the gas-phase reaction Ir(C5Me5)(C2H4)2 → Ir(C2H4)2 + C5Me5 by a collision-limit estimate on ωB97M(2)//PBE0-D3(BJ) (remark: not checked against measurements; far from the other functionals) → log10 of an upper bound on the high-pressure rate constant in s⁻¹ at 200 °C -24.9, log10 of an upper bound on the high-pressure rate constant in s⁻¹ at 300 °C -17.0, log10 of an upper bound on the high-pressure rate constant in s⁻¹ at 400 °C -11.5
gas-phase reaction Mn(OAc)2 → Mn(OAc) + OAc by a collision-limit estimate on CCSD(T)//PBE0-D3(BJ) (remark: not checked against measurements; the program warned about an electronic state) → log10 of an upper bound on the high-pressure rate constant in s⁻¹ at 200 °C -34.0, log10 of an upper bound on the high-pressure rate constant in s⁻¹ at 300 °C -24.8, log10 of an upper bound on the high-pressure rate constant in s⁻¹ at 400 °C -18.3
the gas-phase reaction Ti(NMe2)(OMe)3 → Ti(OMe)3 + NMe2 by a collision-limit estimate on r²SCAN-D4//PBE0-D3(BJ) (remark: not checked against measurements) → log10 of an upper bound on the high-pressure rate constant in s⁻¹ at 200 °C -12.3, log10 of an upper bound on the high-pressure rate constant in s⁻¹ at 300 °C -6.7, log10 of an upper bound on the high-pressure rate constant in s⁻¹ at 400 °C -2.7
the gas-phase reaction AlMe2(SiH3) → AlMe2 + SiH3 by a collision-limit estimate on ωB97M-V//PBE0-D3(BJ) (remark: not checked against measurements) → log10 of an upper bound on the high-pressure rate constant in s⁻¹ at 200 °C -15.7, log10 of an upper bound on the high-pressure rate constant in s⁻¹ at 300 °C -9.9, log10 of an upper bound on the high-pressure rate constant in s⁻¹ at 400 °C -5.9
gas-phase reaction GaMe2(GeH3) → GaMe2 + GeH3 by a collision-limit estimate on ωB97M(2)//PBE0-D3(BJ) (remark: not checked against measurements) → log10 of an upper bound on the high-pressure rate constant in s⁻¹ at 200 °C -13.9, log10 of an upper bound on the high-pressure rate constant in s⁻¹ at 300 °C -8.5, log10 of an upper bound on the high-pressure rate constant in s⁻¹ at 400 °C -4.6
gas-phase reaction Ir(iPr-amd)3 → Ir(iPr-amd)2 + iPr-amd, iPr-amd: N,N'-diisopropylacetamidinato by a collision-limit estimate on ωB97M-V//PBE0-D3(BJ) (remark: not checked against measurements) → log10 of an upper bound on the high-pressure rate constant in s⁻¹ at 200 °C -10.9, log10 of an upper bound on the high-pressure rate constant in s⁻¹ at 300 °C -4.8, log10 of an upper bound on the high-pressure rate constant in s⁻¹ at 400 °C -0.5
gas-phase reaction [In(CF3)3]2 → 2 In(CF3)3 by a collision-limit estimate on r²SCAN-D4//PBE0-D3(BJ) (remark: not checked against measurements) → log10 of an upper bound on the high-pressure rate constant in s⁻¹ at 200 °C 10.8, log10 of an upper bound on the high-pressure rate constant in s⁻¹ at 300 °C 12.4
gas-phase reaction Ru(Me-amd)2(CO)2 → Ru(Me-amd)(CO)2 + Me-amd, Me-amd: N,N'-dimethylacetamidinato by a collision-limit estimate on CCSD(T)//PBE0-D3(BJ) (remark: not checked against measurements; the program warned about an electronic state) → log10 of an upper bound on the high-pressure rate constant in s⁻¹ at 200 °C -13.8, log10 of an upper bound on the high-pressure rate constant in s⁻¹ at 300 °C -7.6, log10 of an upper bound on the high-pressure rate constant in s⁻¹ at 400 °C -3.3
gas-phase reaction InMeCl2 → InCl2 + Me by a collision-limit estimate on r²SCAN-D4//PBE0-D3(BJ) (remark: not checked against measurements) → log10 of an upper bound on the high-pressure rate constant in s⁻¹ at 200 °C -8.5, log10 of an upper bound on the high-pressure rate constant in s⁻¹ at 300 °C -3.9, log10 of an upper bound on the high-pressure rate constant in s⁻¹ at 400 °C -0.7
gas-phase reaction Zr(NH2)(OMe)3 → Zr(NH2)(OMe)2 + OMe by a collision-limit estimate on PBE0-D3(BJ) (remark: not checked against measurements) → log10 of an upper bound on the high-pressure rate constant in s⁻¹ at 200 °C -30.7, log10 of an upper bound on the high-pressure rate constant in s⁻¹ at 300 °C -22.1, log10 of an upper bound on the high-pressure rate constant in s⁻¹ at 400 °C -16.0
gas-phase reaction ZrEt(OMe)3 → Zr(OMe)3 + Et by a collision-limit estimate on PBE0-D3(BJ) (remark: not checked against measurements) → log10 of an upper bound on the high-pressure rate constant in s⁻¹ at 400 °C -0.8
the gas-phase reaction In(OAc)3 → In(OAc)2 + OAc by a collision-limit estimate on ωB97M-V//PBE0-D3(BJ) (remark: not checked against measurements) → log10 of an upper bound on the high-pressure rate constant in s⁻¹ at 200 °C -25.1, log10 of an upper bound on the high-pressure rate constant in s⁻¹ at 300 °C -17.1, log10 of an upper bound on the high-pressure rate constant in s⁻¹ at 400 °C -11.5